Crystal & System & Method & Lowest optical phonon frequency at Γ (imaginary shown as negative) [cm-1] \\
\hline
InN & -1.6% uniaxial strain along [11-20] & PET-MAD-S 1.6 (machine-learned potential) & 84.72 \\